Simulation summary

compound; symmetry; system; functional; remark; result
V3BC2; Cmcm; spin-orbit: if heavy; isotropic Eliashberg theory in r²SCAN; -; isotropic Eliashberg Tc 2.1 K
SrGa2O4; Pnma; -; hybrid DFT (HSE06); -; calculated minimum vertical gap between the valence and conduction bands 4.68 eV
ordered HgSe0.75S0.25; Pmn2_1; -; r²SCAN+rVV10; only rough, in a semimetal; median-to-maximum ratio of the plasma frequencies along the three principal axes 0.95
Tb3HfS6; P2_1/m; -; r²SCAN+rVV10; -; enthalpy of formation -2.25 eV atom⁻¹
Na4AuBi(112); I4_1/amd; -; DFT (r2SCAN); -; surface energy γ 0.24 J m-2
SbB3N3; P-3; -; r²SCAN+rVV10; -; enthalpy of formation -1.18 eV atom⁻¹
Ni7GeO9; C2/m; temperature: 300; Boltzmann equation in PET-OMat, on a structure that the potential relaxed and DFT didn't; -; "direction-averaged lattice thermal conductivity at 300 K from the phonon BTE with a machine-learning interatomic potential 13.22 W/m-K; directionally averaged lattice thermal conductivity κL of the isotopically pure crystal at 300 K from the phonon BTE with an ML potential 13.56 W/m-K; avg. phonon linewidth/frequency (300 K, BTE, ML potential) 1.84 %; proportion of heat-carrying phonon scattering due to 4-phonon interactions at 300 K (Peierls-Boltzmann equation, machine-learning force field) 5.2 %; phonon mean-free-path at a normalised accumulated thermal conductivity of 0.5 at 300 K (Peierls–Boltzmann equation, ML interatomic potential) 55.5 nm"
Ta2Zn3Al14Si; C2/m; -; r²SCAN, for the best-conducting or the mean polarisation; -; lowest plasmon energy (best-conducting or mean polarization) 16.67 eV